compound	symmetry	case	method	surface energy [J/m²]
Zr2Mn12GaSn11	P-6m2	(10-10) surface	r2SCAN	1.0